A vanadium atom occupying a Pb lattice site in tetragonal lead titanium oxide in P4mm was studied in r2SCAN, where its Bader charge on V for defect charge state q = +3 equals 2.27 e, its Bader charge on V for defect charge state q = +1 equals 1.86 e and its Bader charge on V for defect charge state q = 0 equals 1.53 e.